Computed values

formula, symmetry, functional, remark, result
KHg2AlS4, I222, HSE06, -, calculated minimum direct band gap 2.84 eV; calculated band gap with SOC 2.46 eV; calculated minimum direct band gap with spin-orbit coupling 2.85 eV
KMnCl3, Pnma, r2SCAN+U, -, Bader volume averaged over K sites 21.1 Å^3; Bader volume averaged over Mn sites 11.4 Å^3; Bader volume averaged over Cl sites 30.6 Å^3
Fr2PtPo2, Immm, r2SCAN+rVV10, -, principal EFG component Vzz at the Fr site 17.4 ×10²¹ V/m²; ηQ(Fr) 0.86; principal EFG component Vzz at the Po site -76.8 ×10²¹ V/m²; ηQ(Po) 0.17
Rb2TbDyS4, P2/m, r2SCAN+rVV10, 4f levels left out, E above hull 0.0 meV/atom; mass density 4.77 g/cm³
Ba3ZnRuIrO9, P-3m1, r2SCAN, -, electron effective mass in the ab plane 4.3 m₀
Ag5Ga4, Immm, r2SCAN, -, ħω_p 6.79 eV; Fermi-surface rms average of vF 10.3 ×10⁵ m/s; λ × ρ0 11.5 ×10⁻¹⁶ Ω m²; smallest intraband plasma frequency 5.88 eV; plasma frequency along the direction where it is highest 7.86 eV; product of bulk resistivity and mean free path (ρ0λ) along the optimal axis 8.64 ×10⁻¹⁶ Ω m²
BaPdAs, P-6m2, r2SCAN+rVV10, -, CIELAB lightness L* 76; colour parameter a* -5; colour coordinate b* 12; CIELAB chroma 13
CrTi3Sb2(PO4)6, P1, HSE06, -, largest magnitude of the magnetisation integrated over one Cr-centred atomic sphere 2.38 Bohr magnetons; largest magnitude of the magnetisation integrated over one Ti-centred atomic sphere 0.71 Bohr magnetons; largest magnitude of the magnetisation integrated over one Sb-centred atomic sphere 0.36 Bohr magnetons
Ac3AlVS7, P6_3, r2SCAN, -, E above hull 0.0 meV/atom; atomization energy per atom 5.43 eV/atom; mass density 5.53 g/cm³; SOC-corrected formation energy -2.136 eV/atom
Sc2AuSi2, P4/mbm, r2SCAN, -, electronic DOS at the Fermi energy 0.47 per eV per atom
C10H8Br2N2Zn, C2/c, HSE06, -, calculated minimum direct band gap 3.58 eV; calculated band gap with SOC 3.54 eV
La2AuTe, Cmcm, r2SCAN+rVV10, -, real part ε1 of the complex permittivity for 633 nm light -0.55; ε″(633 nm) 6.8